- BaMn2PSb (space group I4mm): DFT-r2SCAN density ρ 5.41 g/cm3, decomposition energy (negative if stable) 29 meV/atom, atomisation energy per atom 3.76 eV/atom
- AlCFe3 (space group R-3m): DFT-r2SCAN density ρ 6.18 g/cm3, atomisation energy per atom 5.07 eV/atom, electronic density of states at the Fermi level N(E_F) 0.641 per eV per atom
- In2SnTe (space group Pmma): DFT-r2SCAN magnetic moment 0.00 μ_B/atom
- O32PPt8ReS6(100) (space group P2): DFT-r2SCAN surface energy per unit area 0.44 J m-2